## alpha-SnO
r2SCAN+rVV10 results
free path beyond which half of the heat is carried at 300 K by the Boltzmann equation in r2SCAN: 30.0 nm
share of the heat-carrying phonons' scattering that is by four-phonon collisions at 300 K by the Boltzmann equation in r2SCAN: 5.7 %

## ZnMnGa4S8 [P-4]
r2SCAN+rVV10 results
free path beyond which half of the heat is carried at 300 K by the Boltzmann equation in r2SCAN: 135.9 nm
share of the heat-carrying phonons' scattering that is by four-phonon collisions at 300 K by the Boltzmann equation in r2SCAN: 8.0 %